First-principles data

[DFT (r2SCAN)] Pd4Al3Ga (R3): E_f = -0.87 eV per atom
[PET-OMat-S+D3(BJ) (machine-learned potential)] Zn2SSe (P-4m2): E_f = -0.76 eV per atom
[DFT (PBEsol)] brezinaite (Cr₃S₄) (remark: not the ground state; doubtful: it includes the strain energy of another functional's geometry): E_f = -0.64 eV per atom [measured: formation enthalpy -599.2 kJ/mol (brezinaite, 298.15 K)]
[PET-MAD-S 1.6 (machine-learned potential)] ordered NaAuTe₀.₅Se₀.₅ (P4mm): E_f = -0.51 eV per atom